Simulation summary

Within harmonic transition-state theory on optB88-vdW//rev-vdW-DF2, the reaction Ru(Me-amd)2* + O* → Ru(Me-amd)* + CH3NC(CH3)(O)NCH3* on Ru(10-15) (Me-amd: N,N'-dimethylacetamidinate) (remark: the same calculation in rev-vdW-DF2 missed its lab check on barriers; the saddle is only one stage's, and another may be higher; the barrier may be too low, as DFT didn't follow the whole path; the barrier may be far too high, as the path may not begin at the reactant's lowest pose; DFT didn't follow the whole path) is found to have a 200 °C forward rate constant per site at unit coverages, log10(k/s⁻¹) of -10.0, a 300 °C forward rate constant per site at unit coverages, log10(k/s⁻¹) of -6.1, a 400 °C forward rate constant per site at unit coverages, log10(k/s⁻¹) of -3.4 and a log10 of the reverse reaction rate per site in s⁻¹ at unit coverages and 300 °C of 4.1.